Compound & Space group & Case & Method & Remark & Result \\
\hline
Al2MgPt9 & P-3m1 & lattice parameters set to Pt9Al2Ga values & DFT (r2SCAN) & without LO-TO splitting & maximum zone-center phonon frequency (no LO-TO splitting) 287 cm-1 \\
ordered CaHf0.5Zr0.5Sb0.5P1.5 & Pm & under 4 GPa pressure & DFT (r2SCAN) & - & cell parameter a 6.723 angstrom; b-axis length 3.855 angstrom; cell length c 7.071 angstrom; density 5.391 g/cm3; mean nearest-neighbour distance 2.695 angstrom; shortest bond length from Hf to its first coordination sphere 2.585 angstrom \\
AlIrHfMg & F-43m & - & DFT (r2SCAN) & - & mean atomic volume 16.2 Å³/atom \\
LuCsSeTe & R3m & - & hybrid DFT (HSE06) & - & computed Eg 2.22 eV \\
In2AlAg & Amm2 & - & WC & - & density of states N(E) averaged over approximately EF ± 0.2 eV 0.387 states/eV per atom; average Fermi velocity 10.67 10⁵ m/s \\
delafossite AlCuO2 & R-3m & +1% (10-10) biaxial strain & HISS & - & computed Eg 4.29 eV \\
MnFe & Cmmm & - & MACE-MPA-0 (machine-learned potential) & without LO-TO splitting & maximum zone-center phonon frequency (no LO-TO splitting) 191 cm-1 \\
CuSbN2 & I-42d & - & PET-OMAD-S (machine-learned potential) & - & frequency of the lowest Γ-point optical mode (negative values denote imaginary frequencies) 65.37 cm-1 \\